First-principles data

formula & symmetry & method & remark & Fermi surface area (both spin channels included) [Å⁻²] & Fermi velocity averaged over the Fermi surface [×10⁵ m/s] & DOS at EF [states/(eV atom)] \\
\hline
orthorhombic Pt₃Ge₂ & Cmcm & r2SCAN & not checked against measurements; the lattice has imaginary phonons at 295 K in one or more functionals & 23.5 & 7.49 & 0.351 \\
orthorhombic LuCu₂ & Imma & PBEsol & not checked against measurements & 25.5 & 5.83 & 0.510 \\